Simulation summary

According to DD-PBE0 on HSE06 geometries, a N–N defect pair (N$_{O}$–N$_{O}$) in ferroelectric orthorhombic HfO$_2$ (charge -1, spin 1/2, on the O site with 3 Hf at a mean 2.10 Å and the O site with 4 Hf at a mean 2.18 Å, about C1 symmetry, nucleus: Hf with 2 N at 2.10 to 2.15 Å and 5 O at 2.12 to 2.21 Å, 2.1 Å from the atom with the most spin) (remark: this charge is never the stable one; the electron may be partly the host's own; the isotropic part lacks core polarization) has a ¹⁷⁷Hf Fermi contact hyperfine interaction of -29.0 MHz and a dipolar ¹⁷⁷Hf hyperfine coupling constant T (A∥ = a$_{iso}$ + 2T) of -0.36 MHz.
At the r2SCAN on HSE06 geometries level, a F–Ta defect pair (F$_{O}$–Ta$_{Hf}$) in ordered Hf$_{0.5}$Zr$_{0.5}$O$_2$ (space group Pc, monoclinic) (polar orthorhombic phase, Hf and Zr in alternate (001) planes, charge -1, spin 1/2, on the O site with 2 Hf and 2 Zr at a mean 2.19 Å, about C1 symmetry, nucleus: Hf with 7 O at 2.09 to 2.29 Å, 3.32 Å from the atom with the most spin) (remark: hardly checked against measurements for such a metal; this charge is never the stable one; the isotropic part lacks core polarization) shows a ¹⁷⁷Hf Fermi contact hyperfine interaction of -9.03 MHz and a dipolar ¹⁷⁷Hf hyperfine coupling constant T (A∥ = a$_{iso}$ + 2T) of 1.52 MHz.